{"compound": "Y-V co-doped m-ZrO2 (P21/c), 6.25 cat% Y and 6.25 cat% V", "system": "stress-free, one quasi-random Zr28Y2V2O64 cell", "method": "LDA", "remark": "not checked against measurements", "energy relative to the polar Pca21 phase [meV per formula unit]": -29.1}
{"compound": "orthorhombic antipolar ZrO2 (space group No. 61, Pbca) containing gallium on 9.38% and vanadium on 9.38% of its cation sites", "system": "stress-free, one quasi-random Zr26Ga3V3O64 cell", "method": "PBEsol", "remark": "not checked against measurements; the polar phase is strongly distorted", "energy relative to the polar Pca21 phase [meV per formula unit]": 42.3}
{"compound": "Sc-Mo co-doped m-HfO2 (P21/c), 6.25 cat% Sc and 3.12 cat% Mo", "system": "stress-free, one quasi-random Hf29Sc2MoO64 cell", "method": "r2SCAN+rVV10", "remark": "not checked against measurements", "energy relative to the polar Pca21 phase [meV per formula unit]": -43.0}
{"compound": "HfO2:La,H (antipolar Pbca, La = 3.12% of cations, H = 1.56% of anions)", "system": "stress-free, one quasi-random Hf31LaO63H cell", "method": "PBEsol", "remark": "not checked against measurements", "energy relative to the polar Pca21 phase [meV per formula unit]": -13.3}